| crystal | space group | system | functional | remark | result |
|---|---|---|---|---|---|
| WN₂ | #181 | (101̄1) surface plane, film 15.8 angstroms in thickness | hybrid DFT (HSE06) | - | E_vac − E_CBM 4.7 eV |
| Zn₅Cd₂Te₇ | #160 | neutral Te-site vacancy (V(Te)) (site 2 of 7), 42-atom supercell | DFT (PBEsol) | - | computed width of the largest electronic gap close to EF 0.915 eV; computed E_gap (HOMO-LUMO) 0.915 eV |
| SnSi₁₁ | #157 | neutral Si-site vacancy (V(Si)) (site 2 of 5), 36-atom supercell | DFT (LDA) | - | largest local spin magnetic moment μ_spin 0.000 μB |
| Zn₃Au₂PdZr₃ | #189 | neutral H in an interstitial position (Hᵢ), 27-atom supercell | hybrid DFT (HSE06) | - | density of states within about 0.4 eV of the Fermi energy 0.461 states/eV per atom |
| Pt7Sn | Fm-3m | neutral Pt-on-Sn antisite, 32-atom cell, Pt-rich | hybrid DFT (HSE06) | doubtful: it includes the strain energy of another functional's geometry | defect formation energy 0.2 eV |
| Zn₉ScMg₂ | #12 | - | r2SCAN+D3(BJ) | - | density of states within about 0.4 eV of the Fermi energy 0.312 states/eV per atom |
| Mo₂Ti₃Si₃C₈ | #156 | Al incorporated on the Si sublattice (Al(Si)) (site 1 of 3), 16.7% Al doping | rev-vdW-DF2 | - | density of states within about 0.4 eV of the Fermi energy 0.349 states/eV per atom |
| RhPtAg | P4/nmm | Ni substituting for Pt, 25% Ni | HSEsol | - | density of states within about 0.4 eV of the Fermi energy 0.605 states/eV per atom |
| Zn₂MgSSe₂ | #156 | (112̄0) surface plane, film 4.0 angstroms in thickness | hybrid DFT (HSE06) | - | specific surface energy 0.3 J m⁻² |
| Al₇As₅Sb₂ | #8 | neutral As-site vacancy (V(As)) (site 3 of 3), 28-atom host supercell, chemical potentials taken from the elemental phases | DFT (PBEsol) | doubtful: it relaxed to a cell whose proportions differ from the given one's by over 8% | defect formation energy 3.4 eV |
| Ga₄PtRu₂ | #139 | neutral He in an interstitial position (Heᵢ), 28-atom supercell | WC | - | density of states within about 0.4 eV of the Fermi energy 0.410 states/eV per atom |
| rock-salt TaC | Fm-3m | - | DFT (LDA) | - | density of states within about 0.4 eV of the Fermi energy 0.319 states/eV per atom |
| SnSiO₄ | #20 | - | WC | doubtful: it includes the strain energy of another functional's geometry | formation energy per atom -2.0 eV per atom |
| SrCo2P4 | I4/mmm | - | SG4 | - | density of states within about 0.4 eV of the Fermi energy 0.537 states/eV per atom |
| HfZrTi2S8 | P2/m | - | r2SCAN+D3(BJ) | - | volume 21 Å³ per atom |
| Sr3CaF8 | I4/mmm | neutral Sr vacancy (site 2 of 2), 48-atom cell | r2SCAN+D3(BJ) | - | total spin magnetic moment of the cell 2 μB; largest local spin magnetic moment μ_spin 0.206 μB |
| Sn₂Zn₂SrBa | #164 | (112̄0) surface plane, film 4.6 angstroms in thickness | DFT (r2SCAN) | - | mean nearest-neighbour (NN) spacing 2.812 Å; film thickness measured between the outermost atomic centers 2.429 Å; minimum interatomic distance 2.559 Å |
| BaPb4Te2S3 | Imm2 | - | hybrid DFT (HSE06) | - | computed bandgap 1.2 eV |
| MoW₃Ta₂N₆ | #8 | neutral W-on-Ta antisite (W(Ta)) (site 2 of 2), 36-atom supercell | MS0 | - | density of states within about 0.4 eV of the Fermi energy 0.458 states/eV per atom |
| Al₅Zn₂Ba | #71 | (010) surface plane, film 11.0 angstroms in thickness | r2SCAN+SOC | doubtful | density of states within about 0.2 eV of the Fermi energy 0.349 states/eV per atom |
| Ti2Al5 | P-1 | neutral N interstitial, 28-atom cell, Al-rich | hybrid DFT (HSE06) | doubtful: it includes the strain energy of another functional's geometry | defect formation energy -1.5 eV |
| Fe₂LaSi | #160 | (112̄0) surface plane, film 7.8 angstroms in thickness | PET-OMat-S (machine-learned potential) | - | specific surface energy 1.5 J m⁻² |
| CuAu₂ | #139 | (001) surface plane, film 17.2 angstroms in thickness | hybrid DFT (HSE06) | - | computed bandgap 0.0 eV |
| TiHf₂C₂ | #12 | (001) surface plane, film 11.7 angstroms in thickness | vdW-DF3-opt1 | doubtful: it includes the strain energy of another functional's geometry | specific surface energy 2.3 J m⁻² |
| BaPt4Al6 | P-6m2 | neutral Pt vacancy (8-fold site), 33-atom cell | hybrid DFT (HSE06) | - | density of states within about 0.4 eV of the Fermi energy 0.306 states/eV per atom |
| Al₂Mo₅Ti | #115 | Ge incorporated on the Al sublattice (Ge(Al)), 1 of 8 replaced | DFT (r2SCAN) | - | unit-cell parameter a 4.973 Å; length of lattice vector c 4.923 Å; average of the 12 shortest interatomic distances from the doping site 2.769 Å; relative change in mean atomic volume -0.201 % |
| BaAlGaO4 | P63 | - | SOGGA11 | - | volume 16 Å³ per atom |
| CrAsTe | #29 | (100) surface plane, film 12.6 angstroms in thickness | DFT (r2SCAN) | - | magnetization M 1.0 Bohr magnetons per atom |
| IrNiCu2Ag3 | Cm | - | r2SCAN+rVV10 | doubtful: it includes the strain energy of another functional's geometry | formation energy per atom 0.3 eV per atom |
| δ-Ni₂Al₃ | #164 | Ru incorporated on the Ni sublattice (Ru(Ni)), 1 of 12 replaced | DFT (r2SCAN) | - | density of states within about 0.4 eV of the Fermi energy 0.310 states/eV per atom |
| CuIrMg₄ | #123 | neutral C in an interstitial position (Cᵢ), 24-atom supercell | AM05 | - | density of states within about 0.4 eV of the Fermi energy 0.314 states/eV per atom |
| BaMnPtO6 | P312 | (11-20) surface, 7.7 Å film | TASK | - | magnetization M 0.1 Bohr magnetons per atom |